{"compound": "Hf6CCl12", "space_group": "R-3", "method": "r2SCAN", "scattering efficiency S of the strongest band at Raman shifts above 50 cm⁻¹ [10⁻⁹ per cm and steradian]": 7056.1, "combined scattering efficiency of all Raman peaks above 50 cm⁻¹ (longitudinal optical phonons omitted) [10⁻⁹ per cm and steradian]": 19103.4, "fraction of the total integrated Raman intensity in the strongest peak [%]": 37, "maximum zone-center phonon frequency without the nonanalytic correction [cm^-1]": 696}
{"compound": "MnCoSi4", "space_group": "Cmce", "method": "r2SCAN", "scattering efficiency S of the strongest band at Raman shifts above 50 cm⁻¹ [10⁻⁹ per cm and steradian]": 12812.1, "combined scattering efficiency of all Raman peaks above 50 cm⁻¹ (longitudinal optical phonons omitted) [10⁻⁹ per cm and steradian]": 85920.4, "fraction of the total integrated Raman intensity in the strongest peak [%]": 15, "maximum zone-center phonon frequency without the nonanalytic correction [cm^-1]": 519}